First-principles data

With HSE06, we obtain for a rhodium interstitial defect in β-silicon nitride (M_tot = 1 μ_B at q = 0, M_tot = 0 μ_B at q = -1) (remark: other motions may carry the capture; the carrier changes its orbital on the way; such barriers missed their lab check, and real ones can be far lower) a hole capture barrier from Marcus theory (initial charge state -1) of 1.64 eV. Calculations on a vanadium-for-hafnium substitution in monoclinic hafnium oxide (space group P21/c) (M_tot = 1 μ_B at q = 0, M_tot = 2 μ_B at q = -1) with DD-r2SCAN (remark: the host also self-traps holes; such barriers missed their lab check, and real ones can be far lower) yield a hole capture barrier from Marcus theory (initial charge state -1) of 0.46 eV. With HISS, we obtain for a silicon vacancy in sinoite (disilicon dinitride oxide) (spin-polarized, total moment 0 μB at charge state -2 and 1 μB at charge state -3, not the lowest-energy structure but a metastable one at charge state -2) (remark: a lower electronic state was found; the carrier changes its orbital on the way; one vibration describes it poorly; such barriers missed their lab check, and real ones can be far lower) a Marcus barrier for conduction-band electron capture by the -2 charge state of 0.00 eV. Calculations on Pt on Si's site next to interstitial Na in diamond cubic Si (space group Fd-3m) (net spin 1 μB at charge +2 and 0 μB at charge +1) with DD-r2SCAN (remark: the spin is unsure; the pair isn't bound at some charges; other motions may carry the capture; the carrier changes its orbital on the way; such barriers missed their lab check, and real ones can be far lower) yield a Marcus barrier for conduction-band electron capture by the +2 charge state of 1.86 eV. Calculations on a rhodium interstitial defect in 4H-silicon carbide (M_tot = 1 μ_B at q = 0, M_tot = 0 μ_B at q = -1) with HISS (remark: other motions may carry the capture; the carrier changes its orbital on the way; such barriers missed their lab check, and real ones can be far lower) yield a Marcus barrier for conduction-band electron capture by the 0 charge state of 0.27 eV. With HISS, we obtain for a tungsten interstitial defect in wurtzite gallium nitride (space group P63mc) (spin-polarized, total moment 0 μB at charge state +4 and 1 μB at charge state +3, not the lowest-energy structure but a metastable one at charge state +4) (remark: such barriers missed their lab check, and real ones can be far lower) a Marcus barrier for conduction-band electron capture by the +4 charge state of 1.58 eV, a classical hole capture barrier at charge +3 from the configuration coordinate diagram of 0.08 eV and a hole capture barrier from Marcus theory (initial charge state +3) of 0.06 eV. With HSE06, we obtain for a vacancy–gallium defect pair (V_Si–Ga_Si) in zincblende SiGe (space group F-43m) (ordered alloy, total magnetic moment 0 μB for q = -1 and 1 μB for q = -2) (remark: the same atoms are lower as another defect; the spin is unsure; the pair isn't bound at some charges; such barriers missed their lab check, and real ones can be far lower) a Marcus barrier for conduction-band electron capture by the -1 charge state of 0.18 eV and a hole capture barrier from Marcus theory (initial charge state -2) of 0.69 eV. Calculations on a hydrogen–boron defect pair (H_i–B_Si) in low quartz (silica) (M_tot = 1 μ_B at q = +1, M_tot = 0 μ_B at q = 0) with DD-r2SCAN (remark: one vibration describes it poorly; the carrier changes its orbital on the way; such barriers missed their lab check, and real ones can be far lower) yield a hole capture barrier from Marcus theory (initial charge state 0) of 0.01 eV. With r2SCAN, we obtain for a vacancy of Zr in monoclinic ZrO2 (space group P21/c) (net spin 1 μB at charge -3 and 0 μB at charge -4) (remark: one charge is never the lowest (negative U); the carrier changes its orbital on the way; from an extrapolated curve; such barriers missed their lab check, and real ones can be far lower) a Marcus barrier for conduction-band electron capture by the -3 charge state of 0.59 eV.